Calculated properties

Cd4SSe2Te (P-4m2) by PBEsol -> bulk modulus 51 GPa
TaAgCu4 (F-43m) by PBEsol -> bulk modulus 186 GPa
CdHg3Te2Se2 (#5) by Stillinger-Weber (force field) -> bulk modulus 47 GPa
Cd2HgZn3Se6 (#156) by Stillinger-Weber (force field) -> bulk modulus 60 GPa
Sc4Pt3 (#166) by PBEsol -> bulk modulus 122 GPa
TiSi5Mo2Ru4 (#139) by SevenNet-0 (machine-learned potential) -> bulk modulus 247 GPa
NbAl (#194) by PET-OMAD-S (machine-learned potential) -> bulk modulus 138 GPa
In3PAsSb (#156) by PET-MAD-S 1.6 (machine-learned potential) -> bulk modulus 53 GPa
BaCd2O3 (#71) by LDA -> bulk modulus 119 GPa
NaYIn2I6 (R3) by PBEsol -> bulk modulus 14 GPa
Ag7P (Fm-3m) by PBEsol -> bulk modulus 118 GPa
TiIrPtCo (#47) by PET-OMat-S (machine-learned potential) -> bulk modulus 226 GPa